{"compound": "Rb2NiP2", "space_group": "Cmcm", "method": "HSE06 with spin-orbit coupling", "offset of the lowest direct bandgap above the fundamental bandgap (HSE06 hybrid functional with spin–orbit interaction) [eV]": 0.11, "HSE06 energy gap without minus with spin-orbit interaction [eV]": 0.00}
{"compound": "BiSn2Se2I3", "space_group": "Cmc21", "method": "HSE06 with spin-orbit coupling", "offset of the lowest direct bandgap above the fundamental bandgap (HSE06 hybrid functional with spin–orbit interaction) [eV]": 0.08, "HSE06 energy gap without minus with spin-orbit interaction [eV]": 0.37}
{"compound": "Na2BeSnS4", "space_group": "Pc", "method": "HSE06 with spin-orbit coupling", "offset of the lowest direct bandgap above the fundamental bandgap (HSE06 hybrid functional with spin–orbit interaction) [eV]": 0.00, "HSE06 energy gap without minus with spin-orbit interaction [eV]": 0.01}
{"compound": "CsPbBi", "space_group": "Imm2", "method": "HSE06 with spin-orbit coupling", "offset of the lowest direct bandgap above the fundamental bandgap (HSE06 hybrid functional with spin–orbit interaction) [eV]": 0.03, "HSE06 energy gap without minus with spin-orbit interaction [eV]": 0.13}
{"compound": "Cu3PtTe2I3", "space_group": "P-3m1", "method": "HSE06 with spin-orbit coupling", "offset of the lowest direct bandgap above the fundamental bandgap (HSE06 hybrid functional with spin–orbit interaction) [eV]": 0.40, "HSE06 energy gap without minus with spin-orbit interaction [eV]": 0.27}
{"compound": "Na3LuSb2", "space_group": "I-42d", "method": "HSE06 with spin-orbit coupling", "offset of the lowest direct bandgap above the fundamental bandgap (HSE06 hybrid functional with spin–orbit interaction) [eV]": 0.31, "HSE06 energy gap without minus with spin-orbit interaction [eV]": 0.10}
{"compound": "Mg3Br4Cl2", "space_group": "C2/m", "method": "HSE06 with spin-orbit coupling", "offset of the lowest direct bandgap above the fundamental bandgap (HSE06 hybrid functional with spin–orbit interaction) [eV]": 0.00, "HSE06 energy gap without minus with spin-orbit interaction [eV]": 0.11}
{"compound": "CsAuSb", "space_group": "C2/m", "method": "HSE06 with spin-orbit coupling", "offset of the lowest direct bandgap above the fundamental bandgap (HSE06 hybrid functional with spin–orbit interaction) [eV]": 0.00, "HSE06 energy gap without minus with spin-orbit interaction [eV]": 0.04}
{"compound": "Cs2LiYBi2", "space_group": "P-4m2", "method": "HSE06 with spin-orbit coupling", "offset of the lowest direct bandgap above the fundamental bandgap (HSE06 hybrid functional with spin–orbit interaction) [eV]": 0.12, "HSE06 energy gap without minus with spin-orbit interaction [eV]": 0.31}
{"compound": "Cu2SiS3", "space_group": "Imm2", "method": "HSE06 with spin-orbit coupling", "offset of the lowest direct bandgap above the fundamental bandgap (HSE06 hybrid functional with spin–orbit interaction) [eV]": 0.03, "HSE06 energy gap without minus with spin-orbit interaction [eV]": 0.00}
{"compound": "CaBi2Te4", "space_group": "R-3m", "method": "HSE06 with spin-orbit coupling", "offset of the lowest direct bandgap above the fundamental bandgap (HSE06 hybrid functional with spin–orbit interaction) [eV]": 0.00, "HSE06 energy gap without minus with spin-orbit interaction [eV]": 1.11}
{"compound": "CuScSiSe4", "space_group": "I-4", "method": "HSE06 with spin-orbit coupling", "offset of the lowest direct bandgap above the fundamental bandgap (HSE06 hybrid functional with spin–orbit interaction) [eV]": 0.10, "HSE06 energy gap without minus with spin-orbit interaction [eV]": 0.02}
{"compound": "La3AcN2Te3", "space_group": "Cm", "method": "HSE06 with spin-orbit coupling", "offset of the lowest direct bandgap above the fundamental bandgap (HSE06 hybrid functional with spin–orbit interaction) [eV]": 0.41, "HSE06 energy gap without minus with spin-orbit interaction [eV]": 0.17}
{"compound": "RhPSe", "space_group": "P213", "method": "HSE06 with spin-orbit coupling", "offset of the lowest direct bandgap above the fundamental bandgap (HSE06 hybrid functional with spin–orbit interaction) [eV]": 0.29, "HSE06 energy gap without minus with spin-orbit interaction [eV]": 0.05}
{"compound": "LuCuS2", "space_group": "R-3m", "method": "HSE06 with spin-orbit coupling", "offset of the lowest direct bandgap above the fundamental bandgap (HSE06 hybrid functional with spin–orbit interaction) [eV]": 0.60, "HSE06 energy gap without minus with spin-orbit interaction [eV]": 0.01}
{"compound": "LuSCl", "space_group": "Pmmn", "method": "HSE06 with spin-orbit coupling", "offset of the lowest direct bandgap above the fundamental bandgap (HSE06 hybrid functional with spin–orbit interaction) [eV]": 0.00, "HSE06 energy gap without minus with spin-orbit interaction [eV]": 0.04}
{"compound": "Na2LaBiS4", "space_group": "C2", "method": "HSE06 with spin-orbit coupling", "offset of the lowest direct bandgap above the fundamental bandgap (HSE06 hybrid functional with spin–orbit interaction) [eV]": 0.04, "HSE06 energy gap without minus with spin-orbit interaction [eV]": 0.73}
{"compound": "Na5BiS4", "space_group": "Immm", "method": "HSE06 with spin-orbit coupling", "offset of the lowest direct bandgap above the fundamental bandgap (HSE06 hybrid functional with spin–orbit interaction) [eV]": 0.20, "HSE06 energy gap without minus with spin-orbit interaction [eV]": 0.40}
{"compound": "LaWN3", "space_group": "R3c", "method": "HSE06 with spin-orbit coupling", "offset of the lowest direct bandgap above the fundamental bandgap (HSE06 hybrid functional with spin–orbit interaction) [eV]": 0.25, "HSE06 energy gap without minus with spin-orbit interaction [eV]": 0.12}
{"compound": "LuY2O4I", "space_group": "Cmc21", "method": "HSE06 with spin-orbit coupling", "offset of the lowest direct bandgap above the fundamental bandgap (HSE06 hybrid functional with spin–orbit interaction) [eV]": 0.16, "HSE06 energy gap without minus with spin-orbit interaction [eV]": 0.26}
{"compound": "Na4BaBi2", "space_group": "R-3m", "method": "HSE06 with spin-orbit coupling", "offset of the lowest direct bandgap above the fundamental bandgap (HSE06 hybrid functional with spin–orbit interaction) [eV]": 0.00, "HSE06 energy gap without minus with spin-orbit interaction [eV]": 0.55}
{"compound": "Cu2ZnSnS4", "space_group": "I-42m", "method": "HSE06 with spin-orbit coupling", "offset of the lowest direct bandgap above the fundamental bandgap (HSE06 hybrid functional with spin–orbit interaction) [eV]": 0.00, "HSE06 energy gap without minus with spin-orbit interaction [eV]": 0.01}
{"compound": "CaLu2Ag2S5", "space_group": "Cm", "method": "HSE06 with spin-orbit coupling", "offset of the lowest direct bandgap above the fundamental bandgap (HSE06 hybrid functional with spin–orbit interaction) [eV]": 0.10, "HSE06 energy gap without minus with spin-orbit interaction [eV]": 0.02}
{"compound": "CaBi2Se4", "space_group": "R-3m", "method": "HSE06 with spin-orbit coupling", "offset of the lowest direct bandgap above the fundamental bandgap (HSE06 hybrid functional with spin–orbit interaction) [eV]": 0.00, "HSE06 energy gap without minus with spin-orbit interaction [eV]": 0.78}